{"formula": "MgHfZrPd", "sg": "P4mm", "case": "Ta substituting for Hf, 1 in 8", "xc": "DFT (LDA)", "density of states within about 0.4 eV of the Fermi energy [states/eV per atom]": 0.630}
{"formula": "triclinic Hf5Ta2C7", "sg": "P-1", "case": "neutral Hf antisite on the Ta site (HfTa), 28-atom simulation cell", "xc": "rev-vdW-DF2", "density of states within about 0.4 eV of the Fermi energy [states/eV per atom]": 0.182}
{"formula": "rhombohedral Ru5Ni", "sg": "R32", "xc": "vdW-DF3-opt1", "density of states within about 0.4 eV of the Fermi energy [states/eV per atom]": 0.991}
{"formula": "Mg2AgGa8", "sg": "P4/mmm", "case": "neutral Ag-on-Ga antisite (site 2 of 3), 33-atom cell", "xc": "DFT (PBEsol)", "density of states within about 0.4 eV of the Fermi energy [states/eV per atom]": 0.357}
{"formula": "orthorhombic Sr6IrRh", "sg": "Amm2", "case": "neutral Sr vacancy (VSr) (site 2 of 4), 24-atom simulation cell", "xc": "DFT (r2SCAN)", "density of states within about 0.4 eV of the Fermi energy [states/eV per atom]": 0.577}
{"formula": "hexagonal Sc3RhPd2Ga3", "sg": "P-62m", "xc": "DFT (r2SCAN)", "density of states within about 0.4 eV of the Fermi energy [states/eV per atom]": 0.587}
{"formula": "Mg3La3AuIn2", "sg": "P31m", "case": "neutral In vacancy, 27-atom cell", "xc": "AM05", "density of states within about 0.4 eV of the Fermi energy [states/eV per atom]": 0.854}
{"formula": "orthorhombic ZrNiBi", "sg": "Pmma", "xc": "rev-vdW-DF2", "density of states within about 0.4 eV of the Fermi energy [states/eV per atom]": 0.703}
{"formula": "tetragonal YRu2Ga2B", "sg": "P4/mmm", "case": "Mn dopant on a Ru site (MnRu), site fraction 1/8", "xc": "DFT (r2SCAN)", "density of states within about 0.4 eV of the Fermi energy [states/eV per atom]": 0.409}
{"formula": "trigonal Ti3InS6", "sg": "P-3m1", "xc": "MS-PBEl", "density of states within about 0.4 eV of the Fermi energy [states/eV per atom]": 0.356}
{"formula": "orthorhombic IrPdGe2", "sg": "Pmn2_1", "case": "neutral interstitial B atom (B(i)), 32-atom simulation cell", "xc": "r2SCAN+SOC", "density of states within about 0.4 eV of the Fermi energy [states/eV per atom]": 0.286}
{"formula": "TaMo3Se8", "sg": "Pmm2", "xc": "GFN1-xTB (tight binding)", "remark": "doubtful: it relaxed to a cell whose proportions differ from the given one's by over 8%", "density of states within about 0.4 eV of the Fermi energy [states/eV per atom]": 0.404}